Simulation summary

compound	symmetry	system	method	remark	result
amorphous Ga-Zn mixed oxide with a molar Ga-to-Zn ratio of 2:1	-	O atom (bonded to 2 Ga and 1 Zn; 3.39 Å from the defect) at an O vacancy holding one H (charge -1; as H on metal; the missing O was bonded to 3 Ga; nearest metals Ga at 1.2 Å, Ga at 1.8 Å, Ga at 2.8 Å, Ga at 2.9 Å and Zn at 3.5 Å)	LAK on r2SCAN geometries	such values missed their lab check; a learned potential made the glass; metals trap two of the electrons	quadrupole coupling C_Q of ¹⁷O 5.22 MHz
amorphous HfF4	-	ligand transfer F* + TiCl4 → Cl* + TiFCl3, which hands Cl to a top Hf atom (originally bonded to 6 F), 1.39 nm² cell	HSE06-D3(BJ)//r2SCAN+rVV10	not checked against measurements; one site of one small amorphous model	adsorption energy before reaction (negative if bound) -0.87 eV; reaction energy (from the separated reactants to the separated products) -0.04 eV; reaction energy (from the separated reactants to the adsorbed products, before desorption) -0.83 eV; desorption energy of the gaseous product 0.79 eV
TiO2	P42/mnm	(001) surface, rutile-type structure, 17.7 Å thick slab relaxed in the 1×1 surface cell, cut between atomic planes 1.48 Å apart, Ti and O outermost on both sides	r2SCAN meta-GGA	may depend on the slab's thickness; on a k-mesh that may miss the band edges	calculated band gap of the slab (with its surface states) 2.05 eV
monoclinic HfO2	P21/c	F on O's site next to La on Hf's site, charge -1, spin 1/2, on the O site with 3 Hf at a mean 2.08 Å, about C1 symmetry	r2SCAN on HSE06 geometries	this charge is never the stable one	net spin on all the F atoms 0.01 electrons; net spin on all the Hf atoms 0.64 electrons; net spin on all the La atoms 0.00 electrons; net spin on all the O atoms 0.35 electrons
fluorinated α-Al2O3(0001), θ(F) = 10.2 nm⁻²	-	ligand transfer F* + SiHCl(CH3)2 → H* + SiFCl(CH3)2, which hands H to a top Al atom (originally bonded to 2 O and 2 F), in-plane supercell area: 1.37 nm2	ωB97M-V//r2SCAN+rVV10	r2SCAN+rVV10 missed its lab check on barriers; the starting site has a lower form	activation barrier (from the adsorbed state) 0.78 eV; transition-state energy (relative to the separated reactants) 0.26 eV; reverse barrier (from the adsorbed products) 0.59 eV
pristine p(2×2)-reconstructed Si(100) with buckled dimers	-	C atom (in C12H29N3Ta; bonded to 3 H and C; 4.4 Å above the adsorbate-free surface's top heavy atom; one of 5 alike) of reacted Ta(NtBu)(NEt2)3 (split into C12H29N3Ta (on Si) and C4H10N (on Si)), areal coverage of 0.42 per square nanometer	HSE06 ΔSCF on r2SCAN+rVV10 geometries	not checked against measurements; other products may be lower	core-level C 1s binding-energy shift (relative to C bonded to 3 H and C in gaseous Ta(NtBu)(NEt2)3, a weighted mean over 9 such atoms) 0.68 eV
LiF	Fm-3m	under (111)[11-2] shear, all other stress components relaxed	r2SCAN meta-GGA	-	volume change (at 1.4% shear strain) 0.0 %; volume change (at 3.5% shear strain) 0.1 %; volume change (at 7% shear strain) 0.6 %; volume change (at 10.5% shear strain) 1.4 %; volume change (at 14% shear strain) 2.4 %; volume change (at 17.5% shear strain) 3.6 %
gas-phase protolysis Cu(iPr-amd) + HN(CH3)2 → Cu(N(CH3)2) + HiPr-amd	-	HiPr-amd: N,N'-diisopropylacetamidine, iPr-amd: N,N'-diisopropylacetamidinate	ωB97M-V//ωB97X-D3(BJ)	-	Eckart tunneling factor at the highest transition state (100 °C) 1; Eckart tunneling factor at the highest transition state (200 °C) 1; Eckart tunneling factor at the highest transition state (300 °C) 1; Eckart tunneling factor at the highest transition state (400 °C) 1
dissociation of Al(C2H5)3* into Al(C2H5)2* and C2H5* on the Al-terminated Al3Ti(110) slab precovered by N(CH3)2 at 2.9 per nm²	-	periodic surface cell of 1.4 square nanometres	r2SCAN+rVV10//rev-vdW-DF2	the same calculation in rev-vdW-DF2 missed its lab check on clean surfaces' barriers; any barrier to entering the layer is left out	energy of the transition state relative to the gas-phase reactant -0.56 eV
the gas-phase addition Nb((CH3)3CN)(N(CH3)2)3 + BCl3 → Nb(BCl2NC(CH3)3)(N(CH3)2)3Cl	-	-	ωB97M-V//ωB97X-D3(BJ)	not checked against measurements	transition-state enthalpy at 298 K (relative to the separated reactants, singlet path, step 2 of 2) -98.9 kJ/mol
gaseous Zr(OMe)4	-	name: tetramethoxozirconium	CCSD(T)//ωB97X-D3(BJ)	not checked against measurements	vertical ionization energy 9.77 eV; adiabatic ionization energy 9.13 eV
low-density a-InGaZnO4 (ρ = 5.24 g/cm³)	-	O atom (bonded to 2 Ga and 1 Zn; 3.85 Å from the defect) at interstitial H (charge +1; as a hydroxyl; nearest metals Ga at 2.4 Å, In at 2.6 Å, Zn at 2.7 Å, Ga at 2.9 Å and Zn at 3.4 Å)	HSE06 on r2SCAN geometries	such values missed their lab check; a learned potential made the glass	quadrupole coupling C_Q of ¹⁷O 5.67 MHz